Computed values

According to DFT (r2SCAN), hexagonal BaSrPd$_{4}$Sn$_{2}$ [#187] has a calculated E$_{gap}$ with SO coupling of 0.00 eV.
According to DFT (r2SCAN), Sc4FeGa [P-1] has a Bader volume averaged over Sc sites of 15.1 Å3, a Bader volume averaged over Fe sites of 27.0 Å3 and a Bader volume averaged over Ga sites of 36.9 Å3.
At the DFT (r2SCAN) level, monoclinic Hf$_{2}$V$_{3}$Ga$_{4}$ [#14] shows a principal component of the electric field gradient at the hafnium site of -6.00 ×10²¹ V/m², an asymmetry parameter of the electric field gradient at Hf of 0.60, an abs(C$_{Q}$) for Hf of 489 MHz and a highest pure quadrupole resonance frequency of hafnium of 101 MHz.
According to DFT (r2SCAN), tetragonal CaLa$_{2}$Pd$_{9}$ [#123] has a plasma frequency ω$_{p}$ of 3.91 eV, an rms electron group velocity at E$_{F}$ of 5.76 ×10⁵ m/s, a figure of merit ρ$_{0λ}$ of 19.5 ×10⁻¹⁶ Ω m², a smallest intraband plasma frequency of 3.73 eV, a highest plasma frequency ω$_{p}$ in any direction of 4.00 eV and a product of bulk resistivity and mean free path (ρ$_{0λ}$) along the optimal axis of 18.5 ×10⁻¹⁶ Ω m².
At the DFT (r2SCAN) level, CaIrGaSn [Amm2] shows a width of the photon-energy range with hyperbolic dispersion of 0.00 eV and a mean interband ε″ (800–2500 nm) of 29.
At the DFT (r2SCAN) level, hexagonal TbInO$_{3}$ [#185] shows a compression modulus of 160 GPa.
According to hybrid DFT (HSE06), monoclinic Rb$_{2}$K$_{4}$Zn$_{2}$O$_{5}$ [#12] has a calculated band gap of 2.96 eV.
At the r²SCAN+rVV10 level, TlAtBr2 [R-3m] shows an average net Bader charge per Tl atom of 0.70 e, an average net Bader charge per At atom of 0.32 e and an average net Bader charge per Br atom of -0.51 e.
According to DFT (r2SCAN), tetragonal CaAuAl [#129] has an average net Bader charge per Ca atom of 1.38 e, an average net Bader charge per Au atom of -2.89 e and an average net Bader charge per Al atom of 1.51 e.
According to r²SCAN+U+rVV10, Tl2CuCrBr6 [Fm-3m] has a splitting between the top valence band and the next same-spin band of 0.00 eV.
At the DFT (r2SCAN) level, the 119Sn Mössbauer spectrum of Sc4InSnC2 [P-6m2] shows a chemical isomer shift of tin relative to SnO$_{2}$ or CaSnO$_{3}$ of 2.23 mm/s, a Sn quadrupole splitting of 3.10 mm/s, a principal component of the electric field gradient at the tin site of -37.4 ×10²¹ V/m² and an asymmetry parameter of the electric field gradient at Sn of 0.00.
At the DFT (r2SCAN) level, orthorhombic YScCu$_{4}$ [#71] shows a Cu–Cu nearest-neighbor distance of 2.41 angstrom, a Sc–Cu nearest-neighbor distance of 2.86 angstrom and an Y–Cu nearest-neighbor distance of 2.91 angstrom.
According to r²SCAN+rVV10, monoclinic C$_{5}$H$_{3}$NO$_{5}$ [#15] has an electron effective mass m* of 12.00 mₑ.
According to r²SCAN+rVV10, orthorhombic Sr$_{2}$CuHfSe$_{5}$ [#36] has an abs(C$_{Q}$) for Hf of 979 MHz and a highest pure quadrupole resonance frequency of hafnium of 209 MHz.
According to DFT (r2SCAN), CuV2Te2O10 [P-1] has a hole effective mass at 16° from [10$\bar{1}$] of 7.8 mₑ, a hole effective mass at 9° from [1$\bar{1}$0] of 18 mₑ and a hole effective mass at 9° from [111] of 25 mₑ.
At the DFT (r2SCAN) level, orthorhombic BaSrCuGe$_{3}$ [#69] shows a R(450 nm) of 43 %, a R(550 nm) of 43 %, a R(633 nm) of 42 % and a R(650 nm) of 42 %.